ScIn3S6 (R3) by r2SCAN+D3(BJ) -> mean electronic dielectric constant ε_∞ 7.738, directionally averaged long-wavelength refractive index 2.782, signed birefringence (n_ε − n_ω) -0.021
Ca1 Ge1 Te2 (R-3m), at 2 GPa by mBJ -> calculated band-gap energy 1.7 eV
AlB2P2As (I-4m2), +2% biaxial strain in the (001) plane by HSEsol -> calculated band-gap energy 1.3 eV
Mo2 Nb1 Si8 W1 (P4/mmm) by r2SCAN -> intrinsic resistivity at 300 K 23 μΩ cm
Hf1 P1 Ti1 (P-62m) by r2SCAN -> cell length a 6.774 angstrom, cell parameter along the c axis 3.622 angstrom, ρ 8.907 g/cm^3, average distance from each atom to its closest neighbor 2.586 angstrom
Bi1 Cu1 O1 Se1 (P4/nmm), at 6 GPa by PET-OMAD-S (machine-learned potential) -> orientation-averaged phonon thermal conductivity at 300 K 2.823 W/m·K, phonon thermal conductivity perpendicular to the c-axis at 300 K 3.466 W/m·K, κ_L,c(300 K) 1.539 W/m·K, average lattice thermal conductivity of the isotopically pure crystal at 300 K 2.829 W/m·K; vs experiment: Bi1 Cu1 O1 Se1 (P4/nmm): thermal conductivity = 0.52 W/(m K) (298 K, lattice part, undoped, electronic part subtracted via Wiedemann-Franz), thermal conductivity = 1.02 W/(m K) (undoped, literature value), thermal conductivity = 0.9 W/(m K) (298 K, undoped, total)
Ag2 Cd1 Ge1 Te4 (I-42m) by PET-MAD-S 1.6+D3(BJ) (machine-learned potential) -> formation energy from the elements -0.2 eV per atom
In2 N1 Ti6 (Fm-3m) by PET-OMAD-S (machine-learned potential) -> formation energy from the elements -0.6 eV per atom
Hf1 Pt2 Se3 Te3 (P3m1) by rVV10 -> formation energy from the elements -0.5 eV per atom
Ba2 O6 Sc1 V1 (Fm-3m) by PBEsol -> compression modulus 164 GPa
Ag2ZnSiSe2S2 (C2) by r2SCAN -> mean atomic volume 22 Å³ per atom
Ga1 In1 Se2 (Pmn21) by PBEsol -> formation energy from the elements -0.5 eV per atom
C2 N1 V1 Zr2 (I4/mmm) by LDA -> magnetization M 0.0 μ_B/atom
Co1 O8 S2 Sr1 (C2/m) by r2SCAN+rVV10 (remark: doubtful) -> hole effective mass m_h* harmonically averaged over directions 7.981 mₑ
Au1 Ni1 Rh4 (P4/mmm) by HSE06 (remark: without LO-TO splitting) -> highest-frequency Γ mode without LO–TO splitting 263 cm^-1
Au1 Cu1 Er2 (Fm-3m) by PBEsol -> frequency of the lowest Γ-point optical mode (negative values denote imaginary frequencies) 71.77 cm^-1
As1 Ga3 N3 Sb1 (P3m1) by MACE-MPA-0 (machine-learned potential) (remark: without LO-TO splitting) -> highest-frequency Γ mode without LO–TO splitting 613 cm^-1
Cd1 Mg2 O4 Zn1 (P-4m2) by evGW0@r2SCAN -> calculated band-gap energy 3.4 eV
I1 O6 Sc1 Sn1 (P312) by r2SCAN -> mean atomic volume 14 Å³ per atom
Cl6 K1 V1 (R-3) by PET-OMAD-S (machine-learned potential) -> frequency of the lowest Γ-point optical mode (negative values denote imaginary frequencies) 47.78 cm^-1
NbW (Pmm2) by PBEsol -> formation energy from the elements 0.1 eV per atom
Ag1 Ga2 Zr1 (P4/mmm), at 1.5 GPa by PET-OMAD-S (machine-learned potential) -> frequency of the lowest Γ-point optical mode (negative values denote imaginary frequencies) 88.89 cm^-1
Al1 In7 (P-6m2) by MS0 -> D(E) averaged from about 0.2 eV below to about 0.2 eV above E_F 0.447 states/eV per atom
Cl4 Cs2 F2 Mn1 (I4/mmm) by r2SCAN -> CBM effective mass 1.27 mₑ